DFT results

Crystal	Symmetry	Theory	Remark	Energy of mixing from SbPS and BiPS in the P1 structure [meV/atom]
BiSb₃P₄S₄	P1	HSE06+D3	doubtful: the reference from which the result counts may be unsound	-2.414